{"compound": "CaO₄Cl₂", "space_group": "Ccce", "system": "2D sheet, 1 ML", "method": "HSE06+D3", "electron affinity (EA) [eV]": 0.86}